At the LDA level, SnPt2Se6 [No. 12] shows a formation enthalpy of -0.37 eV/atom.